Task: estimate the r²SCAN result for interstitial aluminum (Al(i)) in wurtzite aluminium nitride (space group P6_3mc) (charge state +1, Cs symmetry).
Answer: aluminum–nitrogen distance for the shortest bond at the defect in a 72-site supercell 1.831 Å and net spin magnetic moment 0 μ_B

Task: estimate the r2SCAN+rVV10 result for the etch step (*O)(*Si)(*SiCl)SiCl + HCl(g) → (*O)(*SiCl)SiCl2 + *SiH (HCl breaking the Si-Si back bond; O inserted in one of its back bonds) on chlorine-passivated Si(100)-2×1 surface with one chlorine atom on each dimer atom (cell area 1.18 nm²).
Answer: out-of-plane dipole change per cell at the transition state (relative to the surface before reaction, positive outwards) 0.10 e Å, Hirshfeld (stockholder) charge of the reacting chlorine atom in the activated complex 0.07 e, Hirshfeld (stockholder) charge of the reacting hydrogen atom in the activated complex 0.04 e and outward supercell dipole with surface-bound products minus that of the starting surface 0.03 e Å

Task: estimate the r²SCAN result for Cl at the Σ5 (210)[001] symmetric tilt grain boundary in fcc Ir (most stable interstitial site, one solute atom per 0.83 nm²) (remark: this method missed its lab check).
Answer: E_seg vs. substitutional solute in bulk Ir (E_seg < 0: segregation favored) -0.94 eV

Task: estimate the transition-state theory on r2SCAN+rVV10 result for tetrakis(dimethylamido)hafnium adsorbed on a full inhibitor layer of CF3COOH (bound by CF3COOH + OH* → C2O2F3* + H2O; 3.4 per nm²), less one molecule per cell, on non-crystalline SiO2 with 4.1 surface OH groups per square nanometer (surface cell area 1.45 nm²) (remark: not checked against measurements; one patch of a glass that a learned potential made; the slab has a lower form; with estimated vibrations).
Answer: log10 of the molecular desorption rate constant in s⁻¹ at 150 °C 12.1

Task: estimate the PBEsol + Boltzmann transport with a constant mean free path result for BaPt (space group P63/mmc) (r2SCAN structure) (remark: not checked against measurements).
Answer: transverse orbital magnetoresistance Δρ/ρ at Bλ = 100 T nm (averaged over three axes) 4.6 %, transverse orbital magnetoresistance Δρ/ρ at Bλ = 1000 T nm (averaged over three axes) 100 %, longitudinal orbital magnetoresistance Δρ/ρ at Bℓ = 100 T nm, averaged over three axes 2.3 % and longitudinal orbital magnetoresistance Δρ/ρ at Bℓ = 1000 T nm, averaged over three axes 33 %

Task: estimate the r²SCAN result for Na substituting for Ta in amorphous Ta4N5 (averaged over the different sites) (remark: not checked against measurements; a learned potential made the glass).
Answer: E_sub (vs. bulk Na and bulk Ta) 0.96 eV

Q: What does ωB97X-D3(BJ) give for gaseous ReO2(OMe) (name: methoxodioxorhenium)?
A: The minimum center–ligand bond length r(Re–O) is 1.683 Å, the center-to-ligand d_max(Re–O) is 1.821 Å, the smallest oxygen–rhenium–oxygen angle is 115 deg and the largest angle subtended at Re by two O atoms is 124 deg.

Task: estimate the RPBE-D3//r2SCAN+rVV10 result for SF6 adsorbed on amorphous InGaZnO4 with 6.9 OH per nm² (coverage 0.86 per nm², intact) (remark: not checked against measurements; one small patch, and a learned potential made the glass; the surface is metastable, as it has a lower form).
Answer: adsorption energy (negative if bound) -0.28 eV

Q: What does r2SCAN+rVV10 give for a single Cu adatom on free-standing graphene containing a reconstructed V2(555-777) divacancy (at the relaxed adatom position)?
A: The q_Bader(Cu) is 0.62 e, the local magnetic moment on the Cu atom from Hirshfeld partitioning is 0.00 μ_B, the total spin magnetic moment is 0 μ_B and the r_min(Cu–C) is 2.12 Å.

Q: What does rev-vdW-DF2 give for the reaction RhCp(CO)2* + O* → Rh(cyclo[CCHCHCHCH])(CO)2* + OH* on Rh(111) (remark: this method puts whole depositions too far uphill; a ligand is bound by another atom than usual)?
A: The reaction energy E_rxn, non-interacting separate adsorbates is -0.59 eV.

Task: estimate the RPBE//rev-vdW-DF2 result for the NiSi(010) surface step COOH(ad) → CO2(ad) + H(ad) (Ni/Si-terminated, cell edges b < a < c) (remark: not checked against measurements).
Answer: reaction energy E_rxn, non-interacting separate adsorbates -0.55 eV

Task: estimate the PBEsol ΔSCF on r2SCAN+rVV10 geometries result for a Si atom (bonded to O and 3 C) of intact adsorbed SiMe3(OEt) on non-crystalline HfO2 carrying 6.7 OH per nm² of surface (adsorbed at an areal density of 0.84/nm²) (remark: not checked against measurements; one small patch, and a learned potential made the glass).
Answer: core-level Si 2p3/2 binding-energy shift (relative to Si bonded to O and 3 C in gaseous SiMe3(OEt)) -0.51 eV

Task: estimate the r²SCAN result for a Zn atom (bonded to 4 O; 3.84 Å from the defect) at an O vacancy (charge 0; the missing O was bonded to 1 In, 1 Ga and 2 Zn; nearest metals Ga at 1.7 Å, In at 1.9 Å, Zn at 2.4 Å, Zn at 2.9 Å and Zn at 2.9 Å) in amorphous In-Ga-Zn oxide (In:Ga:Zn = 3:1:2) (remark: not checked against measurements; a learned potential made the glass; includes a lasting rearrangement of the glass; with the core hole its sign may differ).
Answer: Zn 1s BE shift (initial state only) vs. mean Zn BE of the defect-free film 0.32 eV and Zn 1s BE shift (initial state only, same atom, defective minus pristine) 0.02 eV

Q: What does r2SCAN ΔSCF on r2SCAN+rVV10 geometries give for an N atom (bonded to 2 C and Si) of intact adsorbed trimethyl(pyrrolidino)silane on Ru(0001)-(2×2) with 0.25 ML of O in hcp sites (adsorbed at an areal density of 0.99/nm²) (remark: its lab check passed, but had no case like this)?
A: The N 1s core-electron binding energy (CEBE) from E_F on a scale anchored to one measured line is 398.04 eV.

Task: estimate the r2SCAN+rVV10 result for Pd grown pseudomorphically on Zr(0001) (2 monolayers) (remark: the slab's magnetism may be an artefact).
Answer: surface work function 4.90 eV, d_min between first-ML atoms and substrate Zr 2.66 Å, unsigned Hirshfeld spin moment per atom in the outermost layer 0.00 μ_B and top-layer d-band centroid relative to the Fermi energy -1.22 eV

Q: What does B2GP-PLYP-D3(BJ)//ωB97X-D3(BJ) give for the gas-phase ion-pair formation e⁻ + ZnEt(SiMe3) → ZnEt⁻ + SiMe3⁺ + e⁻ (remark: not checked against measurements)?
A: The thermochemical threshold at 0 K is 8.23 eV.

Task: estimate the PBEsol result for randomly placed interstitial N atoms in wolfram (W) (space group Im-3m) (concentration of 3.0 per 100 host sites).
Answer: d_min(N–N) 2.76 Å, closest N···W contact 1.85 Å and d_min(W–W) 2.49 Å

Task: estimate the RPBE on r2SCAN+rVV10 geometries result for Cu adatom on free-standing 1H-MoS2 monolayer with a θ = 21.8° 5-7 tilt GB featuring S-S bonds (remark: not checked against measurements; leaving the opening costs more).
Answer: out-of-plane migration barrier through the layer from the landing site 0.32 eV

Task: estimate the r2SCAN+rVV10 result for a 6-atom Au cluster on Ta(110) (lowest heaped or upright form).
Answer: d_min(Au-Au) in the cluster 2.71 Å, nearest-neighbor distance to a surface Ta atom 2.67 Å, cluster net charge from Bader analysis -3.46 e, cluster net spin magnetic moment from Hirshfeld analysis 0.0 μ_B and cluster adhesion energy referenced to the unrelaxed gas-phase cluster in its supported shape (positive means bound) 18.09 eV

Q: What does HSE06 give for a tungsten-on-lead substitution (WPb) in lead zirconate titanate 50/50 (Pb2ZrTiO6) (space group R3m) (at the 3a Wyckoff position with 9 O nearest neighbours, average distance 2.77 Å)?
A: The distance between W and its nearest neighbor O in the +4 charge state is 1.69 Å, the W dopant offset from the lattice site at q = +4 is 1.05 Å, the distance between W and its nearest neighbor O in the +3 charge state is 1.76 Å, the W dopant offset from the lattice site at q = +3 is 1.00 Å, the distance between W and its nearest neighbor O in the +2 charge state is 1.97 Å and the W dopant offset from the lattice site at q = +2 is 0.83 Å.

Q: What does r2SCAN+rVV10 give for pseudomorphic silver on a bare TiN (100) surface (1 ML film)?
A: The surface work function is 4.87 eV, the d_min between first-ML atoms and substrate N is 2.48 Å, the net atomic charge from Bader analysis, per first-layer atom is -0.09 e, the unsigned Hirshfeld spin moment per atom in the outermost layer is 0.00 μ_B and the top-layer d-band centroid relative to the Fermi energy is -3.84 eV.

Task: estimate the r²SCAN result for the hydrogen-silicon pair (H(i)–Si(Ga)) in wurtzite gallium mononitride (space group P6_3mc) (charge 0, Cs symmetry, atom: the defect's H, with 1 Si and 2 Ga as neighbours).
Answer: Einstein wavenumber ν̃_E in the stiffest direction with the remaining atoms held fixed 1743 cm-1, ν̃_E (intermediate-stiffness axis, all other atoms fixed) 1439 cm-1 and Einstein-oscillator wavenumber ν̃_E for one atom vibrating along its axis of smallest force constant in an otherwise rigid lattice 1317 cm-1

Task: estimate the LAK + Landauer transport result for Si at the coherent twin boundary of a Σ3 (111)[1-10] symmetric tilt bicrystal of fcc Cu (solute in place of Cu, solute density per area 1.51 nm⁻²) (remark: the same calculation in r2SCAN missed its lab check on pure metals' clean boundaries; the solute hardly binds there; the solute's site lies off the boundary plane; may not be converged).
Answer: increase in resistance-area product over the clean boundary 0.0618 fΩ m², area-normalized resistance 0.0875 fΩ m², mean electron reflectance 8.89 % and area-normalized Landauer conductance 1.016 ×10¹⁵ S/m²

Task: estimate the rev-vdW-DF2 result for a single Ru-for-Mo substitution 1.1 Å under the terminating Si plane of tetragonal MoSi2(112) (remark: this method missed its lab check on pure metals).
Answer: ΔE_sub (Ru from Ru(s), Mo to Mo(s)) -0.32 eV and energy change on moving the impurity to this site from an equivalent site 5.0 Å below the surface -0.39 eV

Q: What does ωB97M-V//ωB97X-D3(BJ) give for the gas-phase dissociation GaMe(NEt2)⁺ → GaMe⁺ + NEt2 (remark: not checked against measurements)?
A: The energy of dissociation at 0 K is 3.61 eV.

Task: estimate the RPBE-D3//r2SCAN+rVV10 result for Al(NMe2)3 adsorbed on a free monolayer of MoS2 (undissociated, 0.72 molecules/nm²) (remark: not checked against measurements; counts from the monomer, though the vapour can be largely dimers).
Answer: adsorption energy (negative if bound) -0.86 eV

Task: estimate the DD-PBE0 on r2SCAN geometries result for an extra Al atom in densified amorphous SiO2 (averaged over the lowest-energy site in each cell) (remark: not checked against measurements; the glass is a bond-switching model).
Answer: ε(3+/+) − E_v 4.36 eV and ε(+/0) − E_v 6.88 eV

Task: estimate the HSE06 result for a mercury-on-silicon substitution (HgSi) in zinc-blende Si0.5Ge0.5 (space group F-43m) (chemically ordered alloy, most stable configuration at every charge state) (remark: not checked against measurements).
Answer: Ω_rel for q = -1 with E_F at the valence-band maximum 11.1 Å3, defect relaxation volume in charge state -1 at E_F = E_CBM 13.9 Å3, biaxial strain coefficient of the formation energy ((001) plane, tensile strain positive) in charge state -1, Fermi energy at the valence-band maximum -76 meV/%, strain derivative of the defect formation energy for uniaxial stress along [110] (tensile strain positive), charge state -1, E_F at the VBM, minimum over defect orientations -64 meV/% and max ∂E_form/∂ε for [110] uniaxial stress, tension positive, maximum taken over orientations, charge state q = -1, ε_F = VBM -10 meV/%

Q: What does RPBE//r2SCAN+rVV10 give for the reaction HF(g) → F(surface) + 1/2 H2(g) on TiN(111), with a full layer of O in the places of the next N, after adsorbing 19.4 F per nm² (0.93 nm² supercell) (remark: not checked against measurements; a rebuilt layer, which a real surface needn't reach)?
A: The avg. reaction energy, zero to current coverage is -0.53 eV.

Task: estimate the r²SCAN result for an O atom (bonded to 3 In and 1 Zn; to 2 In and 1 Zn without the defect; 2.98 Å from the defect) at interstitial H (charge +1; as a hydroxyl; nearest metals Zn at 2.5 Å, In at 2.6 Å, In at 2.7 Å, In at 3.1 Å and Ga at 3.2 Å) in amorphous InGaZnO_x (In/Ga/Zn molar ratio 5/1/6) (remark: such values missed their lab check; a learned potential made the glass).
Answer: ¹⁷O C_Q -2.06 MHz and EFG tensor asymmetry 0.32

Task: estimate the optB88-vdW//rev-vdW-DF2 result for SiHCl* dissociation to SiCl* + H* over Si-terminated HfSi(210) (lattice constants b < c < a) (remark: the same calculation in rev-vdW-DF2 missed its lab check).
Answer: activation barrier relative to the adsorbed reactant 0.48 eV

Q: What does r²SCAN give for an O vacancy holding one H in amorphous In-Zn oxide (In:Zn = 1:1) (charge +1, with H bonded to Zn at 1.73 Å, In at 2.14 Å, In at 2.23 Å, and 2.67 Å from the nearest O) (remark: a learned potential made the glass; this method's wavenumbers just missed their lab check)?
A: The maximum harmonic vibrational wavenumber of H is 1276 cm-1 and the net Bader charge of H is -0.50 e.